compound  symmetry  system  theory  remark  result  expt.
Ag1 Ba2 Pd3 Sb4  P-4m2, no. 115  neutral B interstitial defect, 30-atom supercell  DFT-PBEsol  -  density of states N(E) averaged over approximately EF ± 0.4 eV 0.363 states/eV per atom  -
CdSiP2  I-42d  -  DFT-HSE06  -  theoretical minimum direct energy gap 2.015 eV  smallest direct gap = 2.75 eV (chalcopyrite, 300 K, electroreflectance)
Ga3Al5N4P4  Pm  neutral Ga vacancy (next to 3 N), 32-atom cell  DFT-r2SCAN  -  maximum atomic displacement in the host lattice 0.658 angstrom  -
akimotoite (MgSiO3)  R-3  Re substituting for Si, 1 in 8  DFT-r2SCAN  -  net spin magnetisation per cell 3 μB  -
O2 W1  Fm-3m, no. 225  (110) slab, film 6.9 angstroms in thickness  DFT-HSE06  -  electron work function 4.37 eV  O2 W1 (P21/c): work function = 4.95 eV
Ge9 Si1 Sn6  Cm, no. 8  neutral Sn vacancy (site 6 of 6), 32-atom simulation cell, with respect to the elemental phases  DFT (LDA)  doubtful: it includes the strain energy of another functional's geometry  formation enthalpy 1.99 eV  -
KAuC2  P4/mmm  -  DSH  -  theoretical band gap 3.65 eV  -
Se4 Te1 V1  C2/m, no. 12  freestanding sheet, 3-layer-thick film  HSE06+D3(BJ)  -  highest spin magnetic moment among all atomic sites 1.762 μB  -
Rh1 V1  Cmmm, no. 65  (100) slab, film 17.3 angstroms in thickness  HISS  -  density of states N(E) averaged over approximately EF ± 0.2 eV 0.389 states/eV per atom  -
Co1 Rh1  I4_1/amd, no. 141  (100) slab, film 7.2 angstroms in thickness  DFT-HSE06  doubtful  electron work function 4.36 eV  -
Al1 Ga1 La1  P6_3/mmc, no. 194  substitutional In on the Al site, 1 out of 8  DFT-PBEsol  -  density of states N(E) averaged over approximately EF ± 0.4 eV 0.681 states/eV per atom  -
Ge3 Si2 Sn3  Cm, no. 8  -  GFN1-xTB (tight binding)  -  bulk modulus B0 70 GPa  -
scheelite LuNbO4  I4_1/a, no. 88  -  PBEsol+DMFT  -  maximum dynamically screened moment of a d shell in the paramagnetic state 0.000 μB; max. instantaneous d moment 1.379 μB  -
Al1 Cu2 Hf1  P6_3/mmc, no. 194  substitutional Si on the Al site, 1 out of 8  optB88-vdW  -  density of states N(E) averaged over approximately EF ± 0.4 eV 0.352 states/eV per atom  -
Cu2 Ta1  P6/mmm, no. 191  -  DFT-PBEsol  -  lowest ω_opt(Γ) (< 0 if imaginary) 102.1 cm⁻¹  -
Ca2PtNiN  P4/mmm  -  r2SCAN+rVV10  -  density of states N(E) averaged over approximately EF ± 0.4 eV 0.360 states/eV per atom  -
Ba1 S2 Sr1 Te2 Zr1  Cmcm, no. 63  -  PET-OMat-S+D3(BJ) (machine-learned potential)  -  average volume per atom 29.9 Å³ per atom  -
S5 Se5 Sn4 Ta1  Cm, no. 8  freestanding sheet, layer number N = 1  r2SCAN+rVV10  -  cleaving energy 0.27 J/m^2  -
Sc4TiO4Se4  C2/m  (001) surface, 16.2 Å film  HSEsol  doubtful: it includes the strain energy of another functional's geometry  surface energy per unit area 0.97 J/m^2  -
C1 Nb1 Ta1  P3m1, no. 156  (11-20) slab, film 7.8 angstroms in thickness  optB86b-vdW  doubtful: it includes the strain energy of another functional's geometry  surface energy per unit area 3.57 J/m^2  -
F5 Pd1  C2/c, no. 15  -  PBEsol+DMFT  -  maximum dynamically screened moment of a d shell in the paramagnetic state 0.561 μB; max. instantaneous d moment 1.319 μB  -
Ca2AsH  P4/nmm  (100) surface, 8.7 Å film  r2SCAN+D3(BJ)  -  surface energy per unit area 0.84 J/m^2  -
In2AlP3  Cmc21  -  DFT-r2SCAN  -  formation energy from the elements -0.48 eV per atom  -
Ca1 Cl6 Cs1 Sb1  P312, no. 149  (11-20) slab, film 14.0 angstroms in thickness  HSE12  -  E_vac − E_VBM 7.43 eV  -
Al1 Zn3  I4/mmm, no. 139  -  HSE12s  -  density of states N(E) averaged over approximately EF ± 0.4 eV 0.260 states/eV per atom  -
Nb1 S2 Se2 Sn2 Te2  Cm, no. 8  -  HSE06+D3(BJ)  -  theoretical band gap 0.00 eV  -
Cu1 In1 Sn2  P4/mmm, no. 123  (110) slab, film 11.3 angstroms in thickness  AM05  -  surface energy per unit area 0.48 J/m^2  -
tetragonal perovskite PbTiO3  -  substitutional Te on the Ti site, 1 out of 8  DFT-HSE06  -  theoretical widest DOS gap near the Fermi level EF 3.251 eV; theoretical HOMO-LUMO gap 3.251 eV  -
Ba1 In4 Ir1 Rh2  R-3m, no. 166  -  DFT-PBEsol  -  formation energy from the elements -0.31 eV per atom  -
Zr3RuFe2  P4/mmm  (101) surface, 9.0 Å film  DFT-PBEsol  doubtful  spin polarization near the Fermi level 6.34 %  -
Ni2Mo3O8  P63mc  Nb substituting for Mo, 1 in 6  PBEsol+SOC  doubtful: the cells may differ in a second way, such as a distortion that only some of them made, so their differences needn't come from the stated change  net spin magnetisation per cell 6.955 μB  -
RhNiSi2  P4mm  Cu substituting for Ni, 1 in 8  HSE03  -  density of states N(E) averaged over approximately EF ± 0.4 eV 0.240 states/eV per atom  -